First-principles data

GGA-PBEsol predicts that a neutral Hf vacancy (site 1 of 3) in Hf5ZrC6 [C2/m] (24-atom cell) has an avg. 1NN radial relaxation around the defect (+ outward, − inward) of 0.092 Å and a largest atomic shift in the host crystal of 0.098 Å.
PBE+D3(BJ) predicts that a neutral vacant Sb site (site 6 of 6) in Sb₂SeTe₂ [No. 1] (supercell of 30 atoms) has an avg. 1NN radial relaxation around the defect (+ outward, − inward) of -0.025 Å and a largest atomic shift in the host crystal of 0.223 Å.
PBE+D3(BJ) predicts that a neutral vacant Ga site (site 7 of 8) in Ga₈Se₇S [No. 1] (supercell of 32 atoms) has an avg. 1NN radial relaxation around the defect (+ outward, − inward) of -0.282 Å and a largest atomic shift in the host crystal of 1.236 Å.
GGA-PBEsol predicts that a neutral vacant N site (next to 3 Si) in HfSi₅N₈ [No. 82] (supercell of 28 atoms) has an avg. 1NN radial relaxation around the defect (+ outward, − inward) of -0.011 Å and a largest atomic shift in the host crystal of 0.187 Å.
GGA-PBE gives a neutral vacant S site (site 1 of 5) in CdZn₅S₅Se [No. 156] (supercell of 36 atoms) an avg. 1NN radial relaxation around the defect (+ outward, − inward) of -0.056 Å and a largest atomic shift in the host crystal of 0.744 Å.
GGA-PBEsol predicts that a neutral vacant Mn site in BaMnO₃ [No. 186] (supercell of 30 atoms) has an avg. 1NN radial relaxation around the defect (+ outward, − inward) of 0.192 Å and a largest atomic shift in the host crystal of 0.315 Å.
GGA-PBEsol predicts that a neutral vacant Au site in AuAlO₂ [No. 166] (supercell of 28 atoms) has an avg. 1NN radial relaxation around the defect (+ outward, − inward) of 0.074 Å and a largest atomic shift in the host crystal of 0.074 Å.
r2SCAN+D3(BJ) predicts that neutral Mg on the Sn site (site 2 of 2) in MgSn₃O₄ [No. 25] (supercell of 32 atoms) has an avg. 1NN radial relaxation around the defect (+ outward, − inward) of 0.011 Å and a largest atomic shift in the host crystal of 0.303 Å.
GGA-PBEsol predicts that a neutral La vacancy in LaCuOS [P4/nmm] (under +1% of biaxial strain in the (001) plane, 32-atom cell) has an avg. 1NN radial relaxation around the defect (+ outward, − inward) of 0.222 Å and a largest atomic shift in the host crystal of 0.223 Å.
GGA-PBEsol predicts that a neutral vacant Si site in SnSiGe₂ [No. 122] (-3% biaxial strain in the (001) plane, 32-atom supercell) has an avg. 1NN radial relaxation around the defect (+ outward, − inward) of -0.493 Å and a largest atomic shift in the host crystal of 0.497 Å.
GGA-PBE predicts that a neutral O vacancy in La2O3 [P6/mmm] (30-atom cell) has an avg. 1NN radial relaxation around the defect (+ outward, − inward) of 0.098 Å and a largest atomic shift in the host crystal of 0.099 Å.
GGA-PBE gives neutral Ti on the Si site (site 2 of 2) in TiSi₃O₈ [No. 12] (supercell of 36 atoms) an avg. 1NN radial relaxation around the defect (+ outward, − inward) of 0.117 Å and a largest atomic shift in the host crystal of 0.134 Å.